At the transition-state theory on HSE06-D3(BJ)//r2SCAN+rVV10 level, the reaction [C2H3O2]* + Hf(OiPr)4 → OiPr* + [C2H3O2]Hf(OiPr)3 (Hf(OiPr)4 = tetraisopropoxohafnium) at a full inhibitor layer of acetic acid (bound by AcOH + OH* → C2H3O2* + H2O; 3.4 per nm²) on a-SiO2 with an OH site density of 4.1 sites/nm² (surface cell area 1.45 nm², p = 10 Pa) (remark: not checked against measurements; an unconfirmed saddle; one patch of a glass that a learned potential made; the slab has a lower form; with estimated vibrations) shows a log₁₀ of the net reaction rate per surface site (s⁻¹) at 150 °C, side reactions ignored of -0.1, a log₁₀ of the net reaction rate per surface site (s⁻¹) at 250 °C, side reactions ignored of -1.2 and a log₁₀ of the net reaction rate per surface site (s⁻¹) at 350 °C, side reactions ignored of -2.0.